Simulation summary

subsurface F interstitial at the Si-terminated Mo3Si(110) surface, 3 F* per cell, areal density 4.4 nm⁻², weakest-binding one moved to its minimum-energy site in the first 2.15 Å under the surface, other F* staying adsorbed by rev-vdW-DF2 -> F vibrational frequency (lowest of three modes, frozen lattice) 337 cm⁻¹, F vibrational frequency (second highest of three modes, frozen lattice) 367 cm⁻¹, vibrational wavenumber of F in the frozen host (highest of its three modes) 478 cm⁻¹
Co (P63/mmc), free-standing 0.79 nm thick (0001) film, 4 atomic layers, with 9.6 H atoms/nm² adsorbed in an ordered layer on the top face by r2SCAN on rescaled PBEsol geometries -> Fermi-level DOS normalized per conductor atom 0.434 states/(eV atom)
Ag (#225), Mg solute atom at an Ag lattice site, coherent TB on (111), by r2SCAN (VASP) -> relaxation volume at a bulk-like site far from the fault plane -4.8 Å3
β-Si3N4 (#176), Mg–Ge defect pair (Mg_Si–Ge_Si), charge -1, Cs symmetry, local vibrational mode: the highest of 2, mostly of atoms other than the defect's Mg by HSE06 at r2SCAN's lattice -> harmonic frequency 1224 cm⁻¹
amorphous In-Ga oxide (In:Ga = 3:1), In atom (bonded to 6 O at 2.05 to 2.31 Å), defect-free, quenched sample 7 by HSE06 on r2SCAN geometries (remark: such values missed their lab check, which had only other elements; a learned potential made the glass) -> QCC C_Q for In-115 274 MHz
In-Zn-O in the amorphous phase (In:Zn at. ratio 5:1), O atom (bonded to 4 In at 2.10 to 2.54 Å), melt-quench model no. 4, without defects by HSE06 on r2SCAN geometries (remark: such values missed their lab check; a learned potential made the glass) -> ¹⁷O quadrupolar coupling constant C_Q -2.49 MHz
the reaction Al(CH3)(Cp)* → Al(Cp)* + CH3* on Al-terminated D023-ZrAl3(110) by harmonic transition-state theory on rev-vdW-DF2 (remark: this method missed its lab check on barriers) -> log10 of the forward rate constant in s⁻¹ at 200 °C 12.1, log10 of the forward rate constant in s⁻¹ at 300 °C 12.2, log10 of the forward rate constant in s⁻¹ at 400 °C 12.3, base-10 logarithm of the per-site reverse rate constant in s⁻¹ at 300 °C and unit coverages 11.0
amorphous In-Ga-Zn oxide (In:Ga:Zn = 2:1:3), O atom (bonded to 1 In, 1 Ga and 2 Zn; 3.53 Å from the defect) at an O vacancy (charge +2; the missing O was bonded to 2 Ga and 1 Zn; nearest metals Ga at 1.4 Å, Zn at 2.2 Å, Ga at 2.5 Å, Zn at 2.7 Å and Zn at 2.8 Å) by LAK on r2SCAN geometries (remark: such values missed their lab check; a learned potential made the glass; includes a lasting rearrangement of the glass) -> ¹⁷O quadrupolar coupling constant C_Q 4.20 MHz
the reactant complex of the gas-phase protolysis Ru(acac)2(CO)2 + CH3CH(CH3)OH → Ru(CH3CH(CH3)O)(acac)(CO)2 + Hacac, singlet; Hacac: acetylacetone (enol), acac: acetylacetonate by ωB97X-D3(BJ) -> distance between the Ru and O atoms whose bond is broken in the reaction 2.05 Å, Ru-O MBO (bond broken on reaction) 0.91, distance between the H and O atoms whose bond is broken in the reaction 0.97 Å, H-O MBO (bond broken on reaction) 0.93, ruthenium–oxygen distance for the bond that the reaction forms 4.27 Å, Mayer bond order of the Ru–O bond formed in the reaction 0.00
Ti2AlC (#194), interstitial Nb (Nb_i) by PBEsol on r2SCAN geometries (remark: not checked against measurements; it pushes an atom of Ti off its site) -> dissolution energy of Nb, referenced to bulk Nb 2.13 eV
a single Bi adatom at an A step (with a square microfacet) of Ir(111) by transition-state theory on RPBE with r2SCAN+rVV10's prefactor (remark: the same calculation in r2SCAN+rVV10 missed its lab check on barriers) -> hop frequency per pathway on the terrace at 25 °C 9.2e+07 s⁻¹, hop frequency per pathway on the terrace at 100 °C 6.5e+08 s⁻¹, hop frequency per pathway on the terrace at 250 °C 6e+09 s⁻¹, hop frequency per pathway on the terrace at 400 °C 2.1e+10 s⁻¹
Sn-substituted ZrO2 with the tetragonal P42/nmc structure and an Sn cation fraction of 6.25%, coherent with the (111) plane of the polar phase at +2% biaxial strain, in its own most stable orientation, one SQS supercell (Zr30Sn2O64) by r²SCAN (remark: not checked against measurements; the tetragonal cell is distorted, and is tetragonal only on average) -> ε∞ (mean) 4.97